r²SCAN+U+rVV10 predicts that MnF6 [P-1] has a computed minimum direct energy gap of 0.52 eV.
HSE06 predicts that ZnGe2(NH3)2(CH3)2SeS3 [P1] has a computed minimum direct energy gap of 3.63 eV, a theoretical density of 1.64 g/cm³ and a ΔE vs. competing phases of 17 meV/atom.